Computed values

[DFT-HSE06] a Ge dangling bond (backed by three Ge) with added F near the interface of nitrided GeO2 on Ge(001), 0.9 Å into the Ge from interface 2 (remark: one site in one model; the site was built around H, so may be tight; a lower structure may be missing; not checked against measurements): binding energy (positive if bound) relative to interstitial F 7.0 Å into the Ge (Fermi level at the VBM of Ge) = 1.75 eV, binding energy (positive if bound) relative to interstitial F 7.0 Å into the Ge (Fermi level at mid-gap of Ge) = 1.49 eV, binding energy (positive if bound) relative to interstitial F 7.0 Å into the Ge (Fermi level at the CBM of Ge) = 0.82 eV